## ScF3(100) at its fivefold site, ligand transfer F* + Sn(acac)2 → acac* + SnF(acac), which hands acac to a top Sc atom (originally bonded to 5 F), 1.62 nm² cell
r²SCAN+rVV10 results
remark: the saddle covers only a later part of the step
O-Sc separation at the saddle point (bond formed in the reaction): 2.03 Å
Sn-F separation at the saddle point (bond formed in the reaction): 2.12 Å
Sn-O distance at the transition state, a bond that the reaction breaks, shorter of two: 2.54 Å
r‡(Sn-O), longer of two cleaved bonds: 4.71 Å
lower bound on the imaginary frequency of the transition state: 42 1/cm

## MgZn7Se8 in F-43m, Sc on Zn's site, an ordered alloy, on the 4b site with 4 Se neighbours at a mean 2.47 Å
r²SCAN results
number of unpaired spins in charge state +1: 0.0
number of unpaired spins in charge state 0: 1

## hexagonal La$_{2}$O$_{3}$ in P$\bar{3}$m1, Si$_\text{La}$-Ge$_\text{La}$, energetically preferred configuration in each charge state
DD-r²SCAN results
remark: not checked against measurements
algebraically smallest eigenvalue of P$_{ij}$, the elastic dipole tensor, in the 0 charge state (positive if the crystal expands): -21.5 eV
second-largest principal component of the elastic dipole tensor for charge state 0 (positive if the defect expands the lattice): -15.8 eV
highest principal component of the elastic dipole tensor, P$_{max}$ (charge state 0, positive for expansion of the host): 1.4 eV

## α-cristobalite SiO2(101) with 4.9 F per nm², C atom (in C2H6N; bonded to 3 H and N; one of 2 alike) of reacted ZrCp(NMe2)3 (split into C9H17FN2Zr (with F from the slab, with no bond to the surface) and C2H6N (on Si)), coverage 0.61 per nm²
PBEsol ΔSCF on r²SCAN+rVV10 geometries results
remark: its lab check passed, but had no case like this; other products may be lower
C 1s core ionization energy (relative to the vacuum level of the surface with no adsorbate, calibrated using one experimental peak): 291.16 eV

## amorphous In-Ga-Zn oxide (In:Ga:Zn = 1:3:6), Zn atom (neighbours O at 1.83, 1.88 and 1.89 Å; nearest metal Zn at 2.99 Å; 2.62 Å from the defect) at an O vacancy (charge +2; the missing O was bonded to 4 Zn; nearest metals Zn at 2.1 Å, Zn at 2.6 Å, Zn at 2.8 Å, Zn at 2.9 Å and Ga at 3.5 Å)
r²SCAN results
remark: such values missed their lab check; a learned potential made the glass
zinc-67 quadrupolar coupling C_Q: 58.4 MHz
quadrupolar asymmetry parameter η$_{Q}$: 0.16

## MoO$_{2}$Cl$_{2}$ adsorbed on Si-terminated Mo$_{3}$Si(110) precovered with 17.7 Mo per nm², in-plane cell area 1.35 nm²
rev-vdW-DF2 results
remark: an adsorbed state may be short-lived; it may split as it lands
adsorbate net charge from Bader charge analysis: -2.19 e
work function change upon adsorption, ΔΦ: 0.65 eV
upper end of the adsorbate's harmonic vibrational spectrum: 634 1/cm

## amorphous gallium zinc oxide with an atomic Ga:Zn ratio of 5:1, O atom (bonded to 2 Ga and 1 Zn; 3.50 Å from the defect) at interstitial H (charge -1; as H on metal; nearest metals Zn at 1.7 Å, Ga at 1.7 Å, Zn at 2.5 Å, Ga at 2.9 Å and Ga at 3.1 Å)
LAK on r²SCAN geometries results
remark: such values missed their lab check; a learned potential made the glass; usually not the lowest form at this charge
¹⁷O quadrupole coupling C_Q (eQV_zz/h): -5.06 MHz

## clean Au(111), ordered monolayer of the alcohol C4H10O (R-OH → RO* + ½ H2, R = butyl), grafting density 5.49 molecules/nm², 2 per simulation cell
optB88-vdW on rev-vdW-DF2 geometries results
remark: not checked against measurements; without the herringbone reconstruction
ΔE$_{rxn}$ per molecule (vs uncoated surface + gas, negative if favourable): 0.44 eV

## TiN(111) with a full NH adlayer extending the nitrogen sublattice, F atom (in F2HN, which has no bond to the surface; bonded to N; one of 2 alike) of reacted NF3 (split into F2HN (with H from the slab, with no bond to the surface) and F (on Ti)), at a coverage of 1.08/nm²
RPBE ΔSCF on r²SCAN+rVV10 geometries results
remark: its lab check passed, but had no case like this; an idealized termination; other products may be lower; a charge-transfer final state, so the main line may lie higher
F 1s binding energy (referenced to the Fermi level, calibrated to one measured line): 686.36 eV

## MgAl$_{2}$O$_{4}$ in the amorphous state, one Ar atom, at one cell's bottleneck, in a ring of 3 Al, 3 Mg and 6 O atoms, centred 1.5 Å from the nearest atom of the undisturbed glass, closest contact Ar to Mg 2.57 Å
PBE0-D3(BJ) on r²SCAN+rVV10 geometries results
remark: not checked against measurements; a learned potential made the glass; bonds of the glass change
permeation barrier (highest point on the lowest-barrier path through the glass, relative to the free gas): 4.03 eV
bottleneck energy of the easiest diffusion path through the glass, relative to the most stable site: 2.64 eV

## InGaZnO4 in P2/m, Hf on In's site next to Zn on Ga's site, Ga and Zn ordered in rows, charge +1, spin 1/2, on the In site with 6 O at a mean 2.19 Å, about Cs symmetry, nucleus: Ga with 5 O at 1.88 to 1.99 Å, 1.94 Å from the atom with the most spin
r²SCAN on HSE06 geometries results
⁶⁹Ga quadrupolar coupling constant C$_{Q}$: 20.3 MHz
integrated spin magnetization in the atom's Voronoi volume: -0.010 electrons

## m-ZrO$_{2}$, H$_\text{i}$-Y$_\text{Zr}$, charge -1, spin 1/2, about C1 symmetry, nucleus: Zr with 7 O at 2.05 to 2.29 Å, 5.7 Å from the atom with the most spin
DD-PBE0 on HSE06 geometries results
remark: this charge is never the stable one
integrated spin magnetization in the atom's Voronoi volume: 0.007 electrons

## Zn$_{2}$SnO$_{4}$ (P$_{4122}$) with Zr replacing 6.25% of the Zn atoms, i.e. 1.5×10²¹ Zr atoms per cm³, charge-neutral periodic doping, site bonded to 6 oxygen atoms, cell fixed to the undoped r2SCAN lattice, dopant site symmetry 2, no spin-orbit interaction
HSE06 on r²SCAN geometries results
remark: this method missed its lab check; another form is close in energy, and other methods may prefer it
optical effective mass for E ∥ c (pure host, rigid bands, equal electron count): 0.556 m_0
optical effective mass normal to c of the undoped host at the same electron density in the rigid-band approximation: 0.573 m_0

## H-covered cubic TaN(100) at a coverage of 5.2 H atoms/nm², starting from the clean surface, surface area of 0.77 nm² per cell
RPBE//r²SCAN+rVV10 results
remark: r2SCAN+rVV10's magnetism here may be an artefact; the slab may be too thin; the starting surface has a lower form
surface work function: 4.93 eV
Φ(modified) − Φ(unmodified): 1.99 eV

## GaN in F$\bar{4}$3m, under [111] uniaxial tensile stress
r²SCAN results
initial modulus of elasticity: 376 GPa

## an extra Li atom in amorphous TeO2, charge +1, Fermi level at mid-gap, mean over cells' lowest sites
DD-PBE0 on r²SCAN geometries results
remark: not checked against measurements; a learned potential made the glass
solution energy relative to an isolated Li atom: -4.44 eV

## additional S atom in a-Ta$_{4}$N$_{5}$, in one cell, at the highest saddle of the easiest endless path, with nearby atoms N 1.96, Ta 2.40, Ta 2.46, Ta 2.47, Ta 2.76 Å away, without zero-point energy
PBEsol on rescaled r²SCAN geometries results
remark: not checked against measurements; a most stable site has a host atom moved to another place, and a lower one may have been missed; for H in metallic glasses such barriers are mostly above the measured ones; a learned potential made the glass
activation energy for diffusion Q$_{d}$: 3.16 eV

## Mg3CdTe4 in P-43m, Fe on Cd's site, an ordered alloy, with the pure elements as reservoirs
r²SCAN+rVV10 with HSE06 band edges results
remark: not checked against measurements
defect formation energy with E$_{F}$ halfway between the VBM and CBM: 1.40 eV
stable charge state q at midgap E$_{F}$: 0.00 e

## gas-phase insertion pathway from AlF$_{3}$ + SiHCl to Al(SiHClF)F$_{2}$
ωB97M-V//ωB97X-D3(BJ) results
Eckart tunnelling correction κ for the highest-energy TS at 100 °C: 1
Eckart tunnelling correction κ for the highest-energy TS at 200 °C: 1
Eckart tunnelling correction κ for the highest-energy TS at 300 °C: 1
Eckart tunnelling correction κ for the highest-energy TS at 400 °C: 1

## S diffusion along the coincidence interface of Cu(111) with N-terminated wurtzite AlN(000-1), surface cell ratio 13:9, misorientation 13.9°, ε1 = -2.2% and ε2 = -2.2% in AlN
r²SCAN results
remark: this method missed its lab check; an idealized interface; the cell's two interfaces act on each other across the thin layer
relative energy of substitutional S, referenced to the most stable S state there: 0.01 eV
energy of the S–vacancy pair on the Cu lattice sites above the S ground-state configuration there: 0.15 eV
ΔE of the S interstitial or interstitialcy vs. the most stable S configuration there: 0.00 eV

## a-In–Ga–Zn–O with cation ratio In:Ga:Zn = 1:3:2, Zn atom (bonded to 4 O; 2.66 Å from the defect) at interstitial H (charge -1; as a hydroxyl; nearest metals Zn at 2.6 Å, Zn at 2.7 Å, Ga at 2.7 Å, In at 2.8 Å and Ga at 2.9 Å)
r²SCAN results
remark: such values missed their lab check; a learned potential made the glass; metals trap two of the electrons, and in HSE06 such forms are almost never as stable as charge +1
zinc-67 quadrupolar coupling C_Q: 19.7 MHz
quadrupolar asymmetry parameter η$_{Q}$: 0.76

## amorphous indium zinc oxide with an atomic In:Zn ratio of 2:1, In atom (bonded to 6 O; 3.47 Å from the defect) at interstitial H (charge -1; as H on metal; nearest metals Zn at 1.8 Å, In at 1.9 Å, Zn at 2.3 Å, Zn at 2.9 Å and In at 3.5 Å)
r²SCAN results
remark: not checked against measurements; a learned potential made the glass; usually not the lowest form at this charge; without the cell's charged background, about 0.2 eV higher per unit of positive charge; with the core hole its sign may differ
initial-state indium 1s core-electron binding energy minus its mean value in the film without defects: 0.09 eV
In 1s binding energy shift in the initial-state approximation, relative to the same atom without the defect: -0.07 eV

## the intermediate in the aqueous cleavage of the Ge-O bond of Ge(GeH3)(OH)2-OGeH3 (a cluster model of germanium's native oxide) by acid hydrolysis with H3O⁺, 3 further explicit waters, etchant at 1 mol/L, associative path; at this point: adduct
ωB97M-V/SMD//B3LYP-D4 results
Wiberg index of the scissile Ge–O bond to the leaving group: 0.48
intrinsic atomic orbital (IAO) charge on the Ge center: 1.30 e
IAO charge on the leaving O: -0.78 e

## amorphous Al2O3 on amorphous InGaZnO4, Zn atom (bonded to 3 O at 1.91 to 2.11 Å and 1 S at 2.27 Å; bonded to the added S; 1.7 Å into the amorphous InGaZnO4 from the interface) at an O vacancy with added S (charge 0; 2.6 Å into the amorphous InGaZnO4 from the interface) in a stack
PBEsol ΔSCF on HSE06 geometries results
remark: atoms' shifts narrowly missed their lab check; one small model of the interface
Zn 2p core-level shift relative to the same atom in the defect-free structure: 0.10 eV
ΔE$_{B}$^initial(Zn 2p) vs. the same atom without the defect: 0.42 eV
Zn 2p chemical shift due to final-state effects, relative to the same atom in the defect-free system: -0.32 eV

## the reaction MoO2I2* → MoOI2* + O* on Mo(321) precovered with 5.4 Al per nm², 1.11 nm² cell
harmonic transition-state theory on optB88-vdW//rev-vdW-DF2 results
remark: the same calculation in rev-vdW-DF2 missed its lab check on clean surfaces' barriers; may be too fast, as any rise to the separated fragments isn't counted
log10 of the probability of reaction per surface impingement from the gas at 300 °C: 0.0

## the reaction CoCp2* + H* → Co(Cp)* + CpH* on Co(0001)
harmonic transition-state theory on r²SCAN+rVV10//rev-vdW-DF2 results
remark: the same calculation in rev-vdW-DF2 missed its lab check on barriers; its magnetic state may differ from rev-vdW-DF2's; the path may rise further; a lower path, on which other bonds change too, may exist; an H atom lies under the surface at this top, so a lower path may exist; only an estimate, as no saddle converged
log10(k$_{f}$/s⁻¹) at 200 °C, per site at unit coverages: -2.2
log10(k$_{f}$/s⁻¹) at 300 °C, per site at unit coverages: 0.2
log10(k$_{f}$/s⁻¹) at 400 °C, per site at unit coverages: 2.0
log10 of the reverse rate constant in s⁻¹ at 300 °C, per site at unit coverages: -8.7

## diamond-cubic Ge, V$_\text{Ge}$-Ga$_\text{Ge}$, at the measured lattice, charge 0, spin 1/2, about Cs symmetry, nucleus: Ge with 4 Ge at 2.45 to 2.47 Å, 4.15 Å from the atom with the most spin
r²SCAN on HSE06 geometries results
remark: sensitive to the k-mesh; rough, as it's sensitive to the k-mesh; the isotropic part lacks core polarization
isotropic hyperfine coupling A$_{iso}$ of the ⁷³Ge nucleus: -14.5 MHz
⁷³Ge axial hyperfine parameter b (defined by A∥ = a + 2b): -1.95 MHz

## β-Si3N4(0001) with 6.0 NH2 and 6.0 NH per nm², reaction N-H* + AlH3(NMe3) → N-AlH2(NMe3)* + H2 (first ligand exchange), 1.50 nm² cell
transition-state theory on HSE06-D3(BJ)//r²SCAN+rVV10 with a ωB97M-V cluster correction results
remark: r2SCAN+rVV10 missed its lab check on barriers
log_10 k(100 °C) for barrier crossing by the adsorbed reactant (k in s⁻¹): -2.0
log_10 k(200 °C) for barrier crossing by the adsorbed reactant (k in s⁻¹): 1.1
log_10 k(300 °C) for barrier crossing by the adsorbed reactant (k in s⁻¹): 3.2
log_10 k(400 °C) for barrier crossing by the adsorbed reactant (k in s⁻¹): 4.6

## reaction HCOOH* → HCO* + OH* on Ru(0001) precovered with 1.3 cod per nm², 1.59 nm² cell, cod: 1,5-cyclooctadiene
r²SCAN+rVV10//rev-vdW-DF2 results
remark: the same calculation in rev-vdW-DF2 missed its lab check on clean surfaces' barriers; any barrier to entering the layer is left out
TS energy vs. gas-phase reactant: -0.75 eV

## F⁻ attack on the germanium model cluster GeH$_{2}$(GeH$_{3}$)-GeH$_{3}$ with Ge–Ge bond rupture in aqueous solution, 4 additional explicit water molecules, 1 M etchant, direct pathway without adduct formation
PBE0-D3(BJ)/SMD//B3LYP-D4 results
remark: this method missed its lab check; the change with temperature is unreliable; ωB97M-V's barriers for Ge and SiGe are far above those from measured etch rates
per-bond log10 TST rate (rate in s⁻¹) for 1 M etchant at T = 80 °C: -12.2

## a-Ta$_{2}$O$_{5}$ functionalized with OH at 4.7 groups/nm², C atom (bonded to 2 H, O and C) of intact adsorbed EtOH, at a coverage of 0.79/nm²
PBEsol ΔSCF on r²SCAN+rVV10 geometries results
remark: its lab check passed, but had no case like this; one small patch, and a learned potential made the glass; the surface is metastable, as it has a lower form
C 1s core ionization energy (relative to the vacuum level of the surface with no adsorbate, calibrated using one experimental peak): 291.30 eV

## P42/nmc-phase HfO$_{2}$ with 3.12% Ca cation substitution, charge-compensated by vacancies on 1.56% of O sites, plus uncompensated vacancies on another 3.12% of O sites, unstressed, disorder represented by a single Hf$_{31}$CaO$_{61}$ quasirandom cell
GGA-PBEsol results
remark: not checked against measurements; the tetragonal cell is distorted, and is tetragonal only on average
pseudocubic short-axis length: 5.056 Å
pseudocubic lattice parameter b$_{pc}$, with a$_{pc}$ ≤ b$_{pc}$ ≤ c$_{pc}$: 5.065 Å
maximum pseudocubic lattice parameter: 5.153 Å